Computed values

rhombohedral Rh2PtAl4 (space group R-3m, rhombohedral); r2SCAN meta-GGA; formation enthalpy -1.0 eV per atom
orthorhombic BaSrCuO3 (space group Pmmn, orthorhombic), 2:2 superlattice; r²SCAN+rVV10 (remark: doubtful: it includes the strain energy of another functional's geometry); formation enthalpy -2.3 eV per atom
cubic LuLa3O (space group Pm-3m, cubic); GGA-PBEsol; formation enthalpy -1.2 eV per atom
rhombohedral CaPdAlSi (space group R3m, rhombohedral); r2SCAN meta-GGA; formation enthalpy -0.6 eV per atom
IrSiP (space group Pmn21); WC; formation enthalpy -0.6 eV per atom
monoclinic Mg2RuIrZn2 (space group Cm, monoclinic), 2:2 superlattice; r2SCAN meta-GGA (remark: doubtful: it includes the strain energy of another functional's geometry); formation enthalpy -0.2 eV per atom
monoclinic Li3AgH4S4 (space group P2, monoclinic); HSE06 hybrid DFT; formation enthalpy -0.7 eV per atom
monoclinic Bi2TaVO8 (space group P2/c, monoclinic), 2:2 superlattice; HSE06 hybrid DFT; formation enthalpy -2.1 eV per atom
HfZrFe7 (space group Cm), 1 + 1 superlattice; GGA-PBEsol; formation enthalpy -0.2 eV per atom
hexagonal HfTiS4 (space group P-6m2, hexagonal), 1:1 superlattice; r²SCAN+D3(BJ); formation enthalpy -1.5 eV per atom
monoclinic YGaGe (space group P2/m, monoclinic), 1:1 superlattice; vdW-DF-cx (remark: doubtful: it includes the strain energy of another functional's geometry); formation enthalpy -0.7 eV per atom
orthorhombic Sn3Ge3S2Se2Te2 (space group Pmn2_1, orthorhombic), 2:2 superlattice; GGA-PBEsol; formation enthalpy -0.3 eV per atom
cubic CdHfPd2 (space group Fm-3m, cubic); RPA@r²SCAN; formation enthalpy -0.6 eV per atom
tetragonal TiCo2Rh (space group P4/mmm, tetragonal); DFT-LDA; formation enthalpy -0.4 eV per atom
tetragonal CaCoSn (space group P4/nmm, tetragonal); GGA-PBEsol; formation enthalpy -0.4 eV per atom
cubic Mg2YAg (space group F-43m, cubic); RPA@r²SCAN; formation enthalpy -0.1 eV per atom
monoclinic Ba2Sr2AgAuO4F2 (space group C2/m, monoclinic), 4:4 superlattice; GGA-PBEsol; formation enthalpy -2.3 eV per atom
BaSrMgZnN (space group Pmmm), 3 + 3 superlattice; r2SCAN meta-GGA; formation enthalpy -0.3 eV per atom
Ir3Ge2 (space group P-3m1); GGA-PBEsol; formation enthalpy -0.2 eV per atom
hexagonal TiAlB4 (space group P6/mmm, hexagonal), 2:2 superlattice; GGA-PBEsol; formation enthalpy -0.6 eV per atom
tetragonal Mg2RuCu (space group P4/mmm, tetragonal); rMS-RPBEl (remark: doubtful: it includes the strain energy of another functional's geometry); formation enthalpy 0.0 eV per atom
monoclinic NiTi (space group P2_1/m, monoclinic); GGA-PBEsol; formation enthalpy -0.4 eV per atom; vs observed: NiTi (CsCl type, Pm-3m): formation enthalpy = -15.9 kcal/mol (298 K)
CdI2-type platinum(IV) oxide; r2SCAN meta-GGA (remark: doubtful: it includes the strain energy of another functional's geometry); formation enthalpy -0.6 eV per atom; vs observed: PtO2 (phase not stated): formation enthalpy = -134 kJ/mol (298 K)
triclinic Y8ON (space group P-1, triclinic), 2:2 superlattice; SevenNet-0 (machine-learned potential); formation enthalpy -0.9 eV per atom
trigonal Co4Al4GaGe (space group P-3m1, trigonal), 2:2 superlattice; r2SCAN meta-GGA; formation enthalpy -0.3 eV per atom
rhombohedral Nb2Mo2C3 (space group R3m, rhombohedral), 4:4 superlattice; DFT-LDA; formation enthalpy -0.3 eV per atom
rhombohedral Nb2Ru3Ge2 (space group R3m, rhombohedral); r2SCAN meta-GGA; formation enthalpy -0.5 eV per atom
orthorhombic Ag2PbS3 (space group Cmc2_1, orthorhombic); r2SCAN meta-GGA; formation enthalpy -0.2 eV per atom
tetragonal HfMn2As2 (space group I4/mmm, tetragonal); RPA@r²SCAN; formation enthalpy -0.3 eV per atom
tetragonal Sc8FeRuCo2 (space group P422, tetragonal), 1:1 superlattice; r2SCAN meta-GGA; formation enthalpy -0.2 eV per atom
hexagonal BaAgSb (space group P6_3/mmc, hexagonal); PET-OMat-S (machine-learned potential); formation enthalpy -0.8 eV per atom
hexagonal Ti3Hf (space group P6_3/mmc, hexagonal); vdW-DF3-opt1 (remark: doubtful: it includes the strain energy of another functional's geometry); formation enthalpy 0.0 eV per atom